Computed values

With r2SCAN+rVV10, we obtain for the (110) surface plane of ordered GaSb₀.₅P₀.₅ (I4̄2d, No. 122) an E_surf of 0.82 J m-2. Calculations on Nb₈LuGd₇O₃₂ (C2, No. 5) with HSE06 yield a theoretical energy gap of 5.24 eV.